Simulation summary

According to HSE06, Co in an interstitial position in ferroelectric orthorhombic hafnium oxide (remark: this charge state isn't settled) has a r_min(Co–O), charge state q = -2 of 1.98 Å and a r_min(Co–O), charge state q = -3 of 1.98 Å.